Simulation summary

We ran r2SCAN+rVV10 on rev-vdW-DF2 geometries on an ordered monolayer of the thiol C6H6S (R-SH → RS* + ½ H2, R = phenyl) on bare NiAl(110) (3.46 molecules per nm², 2 per cell) (remark: this kind of calculation missed its lab check; such changes were mostly too negative) and found that its change in work function on coating is -1.28 eV.

We ran BEEF-vdW on rev-vdW-DF2 geometries on an ordered monolayer of the carboxylic acid C12H25NO2 (R-COOH → RCOO* + ½ H2, R = 11-aminoundecyl) on pristine (110) facet of W (molecules packed at 3.54 per nm², 1 to a cell) (remark: this kind of calculation missed its lab check; such changes were mostly too negative; a carboxylate has bent over, and binds through its carbon too) and found that its change in work function on coating is -1.87 eV.

We ran BEEF-vdW on rev-vdW-DF2 geometries on an ordered monolayer of the aminosilane C22H49NSi (O-H* + R-SiMe2(NMe2) → O-SiMe2R* + HNMe2, R = octadecyl) on hydroxylated wurtzite ZnO(0001), with 5.6 bridging OH per nm² (molecules packed at 2.77 per nm², 1 to a cell) (remark: this kind of calculation missed its lab check; the polar slab has an unscreened field; such changes were mostly too negative) and found that its change in work function on coating (the step in the vacuum level, with no band bending) is 0.78 eV.

We ran rev-vdW-DF2 on an ordered monolayer of the alcohol C10H5F17O (R-OH → RO* + H*, R = 1H,1H,2H,2H-perfluorodecyl, H* on a surface anion) on bare β-Ga₂O₃(010) (molecules packed at 1.46 per nm², 1 to a cell) (remark: this kind of calculation missed its lab check; such changes were mostly too negative; includes a rearrangement of the surface) and found that its change in work function on coating (the step in the vacuum level, with no band bending) is 0.07 eV.